Computed values

VNiO₄ [#74] by r²SCAN => distance from nickel to the furthest atom in its first coordination sphere 2.083 Å
SnMg₂Te₃ [#164] by MACE-MPA-0 (machine-learned potential) (remark: without LO-TO splitting) => highest phonon wavenumber at q = 0 (without LO–TO splitting) 230 cm-1